Computed values

According to PBEsol at r2SCAN's lattice, a Mg substitutional on In in bixbyite In2O3 (charge -1, S6 symmetry, local vibrational mode: the only one, in a phonon gap) (remark: its lab check passed, but had no case like this; may lie within the host's longitudinal optical band) has a harmonic wavenumber of 264 cm⁻¹.

At the r2SCAN level, TiO2 [P42/mnm, tetragonal] (rutile-type, tension parallel to [001] (other stress components fully relaxed)) (remark: on a k-mesh that may miss the band edges; past the first instability in r2SCAN) shows a calculated bandgap under a tensile strain of 15% of 2.21 eV, a calculated bandgap under a tensile strain of 17.5% of 2.12 eV, a calculated bandgap under a tensile strain of 20% of 2.03 eV, a calculated bandgap under a tensile strain of 22.5% of 1.92 eV, a calculated bandgap under a tensile strain of 25% of 1.82 eV and a calculated bandgap under a tensile strain of 27.5% of 1.73 eV.